DFT results

gas-phase ion-pair formation e⁻ + GeCl(OMe) → GeCl⁺ + OCH3⁻ + e⁻ / CCSD(T)//ωB97X-D3(BJ) (remark: not checked against measurements) / minimum energy thermochemically required for the reaction at 0 K 9.83 eV
gaseous Sn(allyl)Cl3 / PBE0-D3(BJ) / permanent dipole moment 3.42 D / ε_HOMO -7.76 eV / theoretical HOMO–LUMO gap 5.54 eV / vibrational zero-point energy 193.9 kJ mol⁻¹ / entropy at 298 K and standard pressure 443 J/(mol K) / harmonic wavenumber of the strongest infrared band 382 cm-1
SiI2N(C(CH3)(NCH3))(CH3) adsorbed on Si-terminated MnP-type RhSi(011) (axes b < a < c) / rev-vdW-DF2 (remark: some starts fell apart, so it may be short-lived) / minimum adsorbate–surface N–Si distance 1.88 Å / minimum adsorbate–surface Si–Rh distance 2.38 Å / minimum adsorbate–surface I–Rh distance 3.04 Å / minimum adsorbate–surface I–Si distance 2.73 Å / longest C-N bond length in the adsorbate 1.47 Å / C–C bond length in the adsorbate 1.50 Å
InGaZnO4 in a low-density amorphous state at 5.24 g/cm³, O atom (bonded to 1 In, 1 Ga and 2 Zn at 1.94 to 2.17 Å), quenched sample no. 2, free of defects / HSE06 on r2SCAN geometries (remark: such values missed their lab check; a learned potential made the glass) / oxygen-17 quadrupolar coupling C_Q 1.78 MHz